Calculated properties

Q: What does r2SCAN give for the recoil ejection of F from the surface of F-modified (100) Si (2×1 reconstruction, starting termination of one Cl per dimer atom, 1.7 F-for-Cl substitutions per nm²) (F knocked outward at 0° to the surface normal, starting 0.44 Å below the highest atom, 1 F-Si bond to the substrate, 1.18 nm² supercell at 0 K) (remark: Bader's method divides the host's own bonds unreliably)?
A: The mean Bader charge of the Si bonded to it (before the kick) is 0.83 e.